We ran DD-RSH-CAM on Sc_Zn in zinc-blende ZnS (remark: this method missed its lab check on levels) and found that its emission width at 300 K (hole capture at charge 0) is 0.34 eV.
We ran HSE06 hybrid DFT on Mn_Hf in ordered Hf0.5Zr0.5O2 (P21, No. 4) (atomically ordered alloy) (remark: this method missed its lab check on levels) and found that its emission width at 300 K (electron capture at charge -1) is 0.82 eV.